{"formula": "wurtzite AlN alloyed with In at 16.7% of cation sites, with In filling contiguous (0001) planes in turn", "case": "stress-free Al40In8N48 supercell, coherent polarization reversal via the layered hexagonal structure", "xc": "r²SCAN", "remark": "the same calculation in r2SCAN+rVV10 missed its lab check; real films switch at far lower fields", "forward intrinsic coercive field (maximum-slope estimate from the switching path) [MV/cm]": 37.1, "intrinsic coercive field from the maximum slope of the switching path, backward [MV/cm]": 37.1}
{"formula": "polar o-Hf0.5Zr0.5O2 with 6.25% of the cations replaced by Ce", "case": "(111) film, +2% biaxial strain, Hf15Zr15Ce2O64 SQS cell, homogeneous polarization switching with polar and spacer layers interchanged", "xc": "PBEsol", "remark": "the same calculation in r2SCAN+rVV10 missed its lab check; another path to the same state is lower; real films switch at far lower fields", "forward intrinsic coercive field (maximum-slope estimate from the switching path) [MV/cm]": 13.2, "intrinsic coercive field from the maximum slope of the switching path, backward [MV/cm]": 13.1}
{"formula": "wurtzite GaN with Be on 2.08% of the cation sites and O on 2.08% of the anion sites", "case": "zero stress, single Ga47BeN47O SQS, homogeneous polarization switching via the nonpolar h-BN-like phase", "xc": "PBEsol", "remark": "the same calculation in r2SCAN+rVV10 missed its lab check; real films switch at far lower fields", "forward intrinsic coercive field (maximum-slope estimate from the switching path) [MV/cm]": 37.4, "intrinsic coercive field from the maximum slope of the switching path, backward [MV/cm]": 37.1}
{"formula": "orthorhombic Pca2_1 Hf0.5Zr0.5O2 doped with Si on 6.25% of the cation sites, with uncompensated vacancies on 3.12% of the O sites", "case": "zero stress, single Hf15Zr15Si2O62 SQS, homogeneous polarization switching via Pbcm, O ions crossing the cation planes", "xc": "PBEsol", "remark": "the same calculation in r2SCAN+rVV10 missed its lab check; the polar phase is strongly distorted; real films switch at far lower fields", "forward intrinsic coercive field (maximum-slope estimate from the switching path) [MV/cm]": 28.9, "intrinsic coercive field from the maximum slope of the switching path, backward [MV/cm]": 17.5}
{"formula": "polar orthorhombic (Pca21) HfO2 with Al on 6.25% of the cation sites and compensating vacancies on 1.56% of the O sites", "case": "(001) thin film, in-plane biaxial strain -1%, one Hf30Al2O63 quasirandom supercell, homogeneous ferroelectric switching with the path passing through the tetragonal polymorph", "xc": "LDA", "remark": "the same calculation in r2SCAN+rVV10 missed its lab check; the tetragonal structure is distorted; real films switch at far lower fields", "forward intrinsic coercive field (maximum-slope estimate from the switching path) [MV/cm]": 14.8, "intrinsic coercive field from the maximum slope of the switching path, backward [MV/cm]": 9.6}
{"formula": "wurtzite-type ZnO with beryllium substituted on 33.3% of the cation sites", "case": "zero stress, single Zn32Be16O48 SQS, homogeneous polarization switching via the nonpolar h-BN-like phase", "xc": "r2SCAN+rVV10", "remark": "this method missed its lab check; real films switch at far lower fields", "forward intrinsic coercive field (maximum-slope estimate from the switching path) [MV/cm]": 27.8, "intrinsic coercive field from the maximum slope of the switching path, backward [MV/cm]": 28.5}
{"formula": "Al,Ce-codoped polar orthorhombic (Pca2_1) HfO2 with Al on 6.25% and Ce on 3.12% of the cation sites and compensating vacancies on 1.56% of the O sites", "case": "σ = 0, one Hf29Al2CeO63 SQS supercell, coherent polarization reversal with polar/spacer layer exchange", "xc": "r2SCAN+rVV10", "remark": "this method missed its lab check; another path to the same state is lower; real films switch at far lower fields", "forward intrinsic coercive field (maximum-slope estimate from the switching path) [MV/cm]": 15.8, "intrinsic coercive field from the maximum slope of the switching path, backward [MV/cm]": 10.6}
{"formula": "Pca2₁ HfO2 with 3.12% Y on cation sites and 1.56% F on anion sites", "case": "σ = 0, one Hf31YO63F SQS supercell, coherent polarization reversal with polar/spacer layer exchange", "xc": "r2SCAN+rVV10", "remark": "this method missed its lab check; another path to the same state is lower; real films switch at far lower fields", "forward intrinsic coercive field (maximum-slope estimate from the switching path) [MV/cm]": 17.4, "intrinsic coercive field from the maximum slope of the switching path, backward [MV/cm]": 15.5}
{"formula": "polar orthorhombic (Pca21) ZrO2 with Y on 6.25% of the cation sites and compensating vacancies on 1.56% of the O sites", "case": "(111) film, -3% biaxial strain, Zr30Y2O63 SQS cell, homogeneous polarization switching with polar and spacer layers interchanged", "xc": "r²SCAN", "remark": "the same calculation in r2SCAN+rVV10 missed its lab check; real films switch at far lower fields", "forward intrinsic coercive field (maximum-slope estimate from the switching path) [MV/cm]": 9.6, "intrinsic coercive field from the maximum slope of the switching path, backward [MV/cm]": 6.2}
{"formula": "polar orthorhombic (Pca21) Hf0.5Zr0.5O2 with Mg on 3.12% of the cation sites and compensating vacancies on 1.56% of the O sites", "case": "(111) film, +3% biaxial strain, Zr16Hf15MgO63 SQS cell, homogeneous polarization switching with polar and spacer layers interchanged", "xc": "PBEsol", "remark": "the same calculation in r2SCAN+rVV10 missed its lab check; another path to the same state is lower; real films switch at far lower fields", "forward intrinsic coercive field (maximum-slope estimate from the switching path) [MV/cm]": 11.5, "intrinsic coercive field from the maximum slope of the switching path, backward [MV/cm]": 10.1}
{"formula": "wurtzite-type Al0.67Sc0.33N with gallium substituted on 16.7% of the cation sites", "case": "(0001) layer under equibiaxial strain of 0%, one Al24Sc16Ga8N48 special quasi-random cell, domain-wall-free polarity inversion through the h-BN-like layered structure", "xc": "r²SCAN", "remark": "the same calculation in r2SCAN+rVV10 missed its lab check; real films switch at far lower fields", "forward intrinsic coercive field (maximum-slope estimate from the switching path) [MV/cm]": 23.8, "intrinsic coercive field from the maximum slope of the switching path, backward [MV/cm]": 23.9}
{"formula": "polar o-Hf0.5Zr0.5O2 with 6.25% of the cations replaced by Ti", "case": "(111) thin film, in-plane biaxial strain +1%, one Hf15Zr15Ti2O64 quasirandom supercell, homogeneous ferroelectric switching with the path passing through the tetragonal polymorph", "xc": "r2SCAN+rVV10", "remark": "this method missed its lab check; real films switch at far lower fields", "forward intrinsic coercive field (maximum-slope estimate from the switching path) [MV/cm]": 10.0, "intrinsic coercive field from the maximum slope of the switching path, backward [MV/cm]": 15.3}
{"formula": "wurtzite-type GaN with gadolinium substituted on 16.7% of the cation sites", "case": "(0001) layer under equibiaxial strain of 0%, one Ga40Gd8N48 special quasi-random cell, domain-wall-free polarity inversion through the h-BN-like layered structure", "xc": "r²SCAN", "remark": "the same calculation in r2SCAN+rVV10 missed its lab check; real films switch at far lower fields", "forward intrinsic coercive field (maximum-slope estimate from the switching path) [MV/cm]": 37.3, "intrinsic coercive field from the maximum slope of the switching path, backward [MV/cm]": 36.9}
{"formula": "In,Ta-codoped polar orthorhombic Hf0.5Zr0.5O2 (Pca2₁) with 6.25% In and 6.25% Ta on the cation sites", "case": "stress-free, single Hf14Zr14In2Ta2O64 special quasirandom structure, collective polarization reversal through the nonpolar tetragonal intermediate", "xc": "r2SCAN+rVV10", "remark": "this method missed its lab check; real films switch at far lower fields", "forward intrinsic coercive field (maximum-slope estimate from the switching path) [MV/cm]": 13.5, "intrinsic coercive field from the maximum slope of the switching path, backward [MV/cm]": 14.7}
{"formula": "wurtzite-type GaN with indium substituted on 33.3% of the cation sites", "case": "(0001) layer under equibiaxial strain of +2%, one Ga32In16N48 special quasi-random cell, domain-wall-free polarity inversion through the h-BN-like layered structure", "xc": "r²SCAN", "remark": "the same calculation in r2SCAN+rVV10 missed its lab check; real films switch at far lower fields", "forward intrinsic coercive field (maximum-slope estimate from the switching path) [MV/cm]": 33.7, "intrinsic coercive field from the maximum slope of the switching path, backward [MV/cm]": 34.1}
{"formula": "wurtzite Zn0.67Mg0.33O with Sn on 2.08% of the cation sites and compensating vacancies on 2.08% of the cation sites", "case": "stress-free, one quasi-random Zn30Mg16SnO48 cell, uniform polarization reversal through the layered hexagonal structure", "xc": "r2SCAN+rVV10", "remark": "this method missed its lab check; real films switch at far lower fields", "forward intrinsic coercive field (maximum-slope estimate from the switching path) [MV/cm]": 4.3, "intrinsic coercive field from the maximum slope of the switching path, backward [MV/cm]": 5.8}
{"formula": "polar o-HfO2 with 6.25% of the cations replaced by Ti", "case": "(111) film, -1% biaxial strain, Hf30Ti2O64 SQS cell, homogeneous polarization switching with polar and spacer layers interchanged", "xc": "r2SCAN+rVV10", "remark": "this method missed its lab check; real films switch at far lower fields", "forward intrinsic coercive field (maximum-slope estimate from the switching path) [MV/cm]": 12.2, "intrinsic coercive field from the maximum slope of the switching path, backward [MV/cm]": 12.3}
{"formula": "polar orthorhombic (Pca21) ZrO2 with Gd on 3.12% of the cation sites and F on 1.56% of the anion sites", "case": "stress-free, one quasi-random Zr31GdO63F cell, uniform polarization reversal with the polar and spacer layers swapping roles", "xc": "LDA", "remark": "the same calculation in r2SCAN+rVV10 missed its lab check; real films switch at far lower fields", "forward intrinsic coercive field (maximum-slope estimate from the switching path) [MV/cm]": 9.9, "intrinsic coercive field from the maximum slope of the switching path, backward [MV/cm]": 8.4}
{"formula": "polar orthorhombic (Pca21) HfO2 with Nb on 3.12% of the cation sites and N on 1.56% of the anion sites", "case": "stress-free, one quasi-random Hf31NbO63N cell, uniform polarization reversal with the polar and spacer layers swapping roles", "xc": "PBEsol", "remark": "the same calculation in r2SCAN+rVV10 missed its lab check; another path to the same state is lower; real films switch at far lower fields", "forward intrinsic coercive field (maximum-slope estimate from the switching path) [MV/cm]": 15.8, "intrinsic coercive field from the maximum slope of the switching path, backward [MV/cm]": 16.0}
{"formula": "polar orthorhombic (Pca21) ZrO2 with Ti on 6.25% of the cation sites", "case": "(001) film at 0% biaxial strain, one quasi-random Zr30Ti2O64 cell, uniform polarization reversal with oxygen crossing the cation planes, through Pbcm", "xc": "r²SCAN", "remark": "the same calculation in r2SCAN+rVV10 missed its lab check; real films switch at far lower fields", "forward intrinsic coercive field (maximum-slope estimate from the switching path) [MV/cm]": 13.7, "intrinsic coercive field from the maximum slope of the switching path, backward [MV/cm]": 13.7}
{"formula": "wurtzite-type Al0.75Sc0.25N with lutetium substituted on 12.5% of the cation sites", "case": "zero stress, single Al30Sc12Lu6N48 SQS, homogeneous polarization switching via the nonpolar h-BN-like phase", "xc": "LDA", "remark": "the same calculation in r2SCAN+rVV10 missed its lab check; real films switch at far lower fields", "forward intrinsic coercive field (maximum-slope estimate from the switching path) [MV/cm]": 9.3, "intrinsic coercive field from the maximum slope of the switching path, backward [MV/cm]": 9.0}
{"formula": "polar orthorhombic (Pca21) ZrO2 with Lu on 3.12% of the cation sites and Ta on 3.12% of the cation sites", "case": "stress-free, one quasi-random Zr30LuTaO64 cell, uniform polarization reversal with oxygen crossing the cation planes, through Pbcm", "xc": "r2SCAN+rVV10", "remark": "this method missed its lab check; real films switch at far lower fields", "forward intrinsic coercive field (maximum-slope estimate from the switching path) [MV/cm]": 13.9, "intrinsic coercive field from the maximum slope of the switching path, backward [MV/cm]": 14.0}
{"formula": "ZrO2:Ce in the polar orthorhombic phase at 12.5% cation substitution, the dopants filling adjacent (010) cation planes in turn", "case": "Zr28Ce4O64 cell, zero applied stress, homogeneous P reversal with polar → spacer and spacer → polar layer transformation", "xc": "LDA", "remark": "the same calculation in r2SCAN+rVV10 missed its lab check; real films switch at far lower fields", "forward intrinsic coercive field (maximum-slope estimate from the switching path) [MV/cm]": 5.7, "intrinsic coercive field from the maximum slope of the switching path, backward [MV/cm]": 5.7}
{"formula": "polar orthorhombic (Pca21) Hf0.5Zr0.5O2 with La on 6.25% of the cation sites and compensating vacancies on 1.56% of the O sites", "case": "film orientation (111), biaxial strain -3%, one Hf15Zr15La2O63 SQS, switching path: uniform, via Pbcm, oxygen through the cation planes", "xc": "r2SCAN+rVV10", "remark": "this method missed its lab check; real films switch at far lower fields", "forward intrinsic coercive field (maximum-slope estimate from the switching path) [MV/cm]": 13.8, "intrinsic coercive field from the maximum slope of the switching path, backward [MV/cm]": 13.5}